First-principles data

* amorphous InGaZn₄O₇ with an amorphous Al₂O₃ overlayer, Al atom (bonded to 4 O at 1.76 to 1.77 Å; 5.2 Å into the amorphous Al2O3 from the interface) in a stack: DFT-HSE06 (remark: one small model of the interface) IAO-derived net atomic charge q(Al) in the ground state 1.37 e
* Al₂O₃/Al₀.₂₅Ga₀.₇₅N(0001), Al atom (bonded to 3 N at 1.86 Å; 2.0 Å from the defect's centre; 6.0 Å into the Al0.25Ga0.75N from the interface at the Ga face (0001) of Al0.25Ga0.75N) at an N vacancy (charge +1; 6.1 Å into the Al0.25Ga0.75N from the interface at the N face (000-1) of Al0.25Ga0.75N) in a stack: DFT-HSE06 (remark: one small model of the interface; the glass has partly ordered) IAO-derived net atomic charge q(Al) in the ground state 0.97 e
* Al₂O₃ on InAs(001) with In termination, Al atom (bonded to 5 O at 1.81 to 2.21 Å; 1.4 Å into the amorphous Al2O3 from the interface) in a stack: DFT-HSE06 (remark: one small model of the interface) IAO-derived net atomic charge q(Al) in the ground state 1.32 e
* Al₂O₃/4H-SiC(0001) stack, Al atom (bonded to 3 O at 1.81 to 1.85 Å and 1 C at 2.02 Å; 1.3 Å into the amorphous Al2O3 from the interface at the C face (000-1) of 4H-SiC) in a stack: DFT-HSE06 (remark: one small model of the interface) IAO-derived net atomic charge q(Al) in the ground state 1.20 e